{"compound": "ZnCdHg3STe4", "space_group": "Cm", "method": "SG4", "energy of mixing ΔE_mix (reference states: Cd2Hg3STe4 and Zn2Hg3STe4, both in space group Cm) [meV/atom]": 2.355}